{"compound": "a-InGaZnO4", "system": "O atom (bonded to 1 In, 1 Ga and 1 Zn; 3.24 Å from the defect) at interstitial H (charge -1; as a hydroxyl; nearest metals Zn at 2.5 Å, Ga at 2.6 Å, Ga at 2.6 Å, Zn at 2.7 Å and In at 3.0 Å)", "method": "DFT (r2SCAN)", "remark": "not checked against measurements; a learned potential made the glass; it may ionize in a larger cell; metals trap two of the electrons, and in HSE06 such forms are almost never as stable as charge +1; includes a lasting rearrangement of the glass; without the cell's charged background, about 0.2 eV higher per unit of positive charge; with the core hole its sign may differ", "initial-state chemical shift of the O 1s binding energy from its mean in the defect-free film [eV]": -0.42, "initial-state O 1s core-level binding energy shift relative to the same atom in the defect-free structure [eV]": -0.15}